Computed values

Task: estimate the GGA-PBEsol result for Sc4TiVNi6 intermetallic in C2/m, monoclinic (at 10 GPa).
Answer: lowest zone-centre optic mode frequency (negative when imaginary) 37.26 cm^-1

Task: estimate the DFT-LDA result for Ba4AsSe2I in P2/m, monoclinic.
Answer: lowest zone-centre optic mode frequency (negative when imaginary) 42.63 cm^-1

Q: What does PET-OMAD-S (machine-learned potential) give for BaPtZnIn intermetallic in R3m, rhombohedral?
A: The lowest zone-centre optic mode frequency (negative when imaginary) is 57.94 cm^-1.

Task: estimate the r²SCAN+D3(BJ) result for indium monosulfide in R-3m, rhombohedral (-3% biaxial strain parallel to (0001), zero out-of-plane strain).
Answer: lowest zone-centre optic mode frequency (negative when imaginary) 48.48 cm^-1

Q: What does PET-MAD-S 1.6 (machine-learned potential) give for VNbSiGe in Pmm2, orthorhombic?
A: The lowest zone-centre optic mode frequency (negative when imaginary) is 147.6 cm^-1.

Q: What does GGA-PBEsol give for the europium palladium germanide EuPdGe3 in I4mm, tetragonal?
A: The lowest zone-centre optic mode frequency (negative when imaginary) is 82.44 cm^-1.

Q: What does PET-OMat-S (machine-learned potential) give for the tantalum titanium nitride Ta3Ti3N4 in P4mm, tetragonal?
A: The lowest zone-centre optic mode frequency (negative when imaginary) is 61.92 cm^-1.

Q: What does HSE06+D3(BJ) give for the niobium telluride Nb3Te2 in I4/mmm, tetragonal ((001) plane strained biaxially by +2%)?
A: The lowest zone-centre optic mode frequency (negative when imaginary) is 49.07 cm^-1.

Q: What does PET-MAD-S 1.6 (machine-learned potential) give for In2Ga3As4Bi in I-4m2, tetragonal (remark: metallic, and in good metals electrons carry most of the heat; the lattice part leaves out scattering by electrons, so may be too high)?
A: The lowest zone-centre optic mode frequency (negative when imaginary) is 26.48 cm^-1, the mean κ_lat (T = 300 K) is 4.542 W/m·K, the κ_L (⊥ c, 300 K) is 5.847 W/m·K and the average lattice thermal conductivity of the isotopically pure crystal at room temperature is 4.590 W/m·K.

Q: What does HSE give for LuScB2O6 in R-3?
A: The lowest zone-centre optic mode frequency (negative when imaginary) is 136.1 cm^-1.

Q: What does GGA-PBEsol give for InGa3NSb3 in P3m1, trigonal?
A: The lowest zone-centre optic mode frequency (negative when imaginary) is -80.60 cm^-1.

Task: estimate the HSE result for B2AsN in P-4m2, tetragonal ((001) plane strained biaxially by +1%).
Answer: lowest zone-centre optic mode frequency (negative when imaginary) 331.3 cm^-1